{"formula": "triclinic C₂₈H₂₄N₂O₄S₄", "sg": "P1̄", "case": "at 2 gigapascals", "xc": "optB88-vdW", "calculated lowest direct bandgap [eV]": 1.167}